Calculated properties

formula; space group; theory; result
Pd4Pt15Ag; P4/mmm, #123; r²SCAN; "mean Bader charge (Pd) 0.19 e; mean Bader charge (Pt) -0.07 e; mean Bader charge (Ag) 0.34 e"
Sr2Au2In3; C2/m, #12; r²SCAN; volume 26.4 Å³ per atom